Within r2SCAN meta-GGA, Fe3OsN4 (I-42m) is found to have a ΔE_f of 0.09 eV per atom.

MnVN2 (Cmcm) was studied in r2SCAN meta-GGA, where its volume per atom equals 8.9 Å³ per atom.